Simulation summary

[DFT (r2SCAN)] cubic GaP, native Ga interstitial (Ga_i), μ_tot(q = +1) = 0 μB, μ_tot(q = 0) = 1 μB (remark: one charge is never the lowest (negative U); from an extrapolated curve; such values missed their lab check): lattice relaxation energy in charge state 0, starting from the relaxed structure of charge state +1 = 0.58 eV
[HISS] quartz (SiO2) in P3_221, No. 154, Al–F defect pair (Al_Si–F_i), μ_tot(q = 0) = 0 μB, μ_tot(q = -1) = 1 μB (remark: the same atoms are lower as another defect; a lower electronic state was found; such values missed their lab check): lattice relaxation energy in charge state 0, starting from the relaxed structure of charge state -1 = 3.73 eV, lattice relaxation energy in charge state -1, starting from the relaxed structure of charge state 0 = 5.34 eV